Simulation summary

With r²SCAN+rVV10, we obtain for a gain peak (mostly the O-H stretch of weakly hydrogen-bonded OH bonded to Si) in the infrared difference spectrum (after less before, reacting groups only, field normal to the surface, 20 cm-1 line width) of the step O-SiMe3* + MoO2Cl2 → O-MoO2Cl* + SiMe3Cl (earlier: SiMe3(NMe2) binds at O-H and loses NMe2 as HNMe2) on (101) surface of α-cristobalite SiO$_2$ with 4.9 Q³ silanols/nm² (cell covering 1.6 square nanometres) (remark: not checked against measurements; the product may have lower forms) an integrated absorption intensity A gained per cell, as for one IR line of equal height of 3.4 km/mol.